(11-20) Cs$_4$ZnAs$_2$ surface [R-3m], thickness t = 6.2 Å
functional: optB88-vdW
remark: doubtful: the pseudopotential, basis or grid may have caused an error
calculated direct gap E$_g$,dir: 0.943 eV